{"compound": "AlBN2", "space_group": "Pmc21", "method": "MACE-MPA-0 (machine-learned potential)", "ΔE_mix vs. P63mc AlN and P63mc BN [meV atom⁻¹]": 258.3}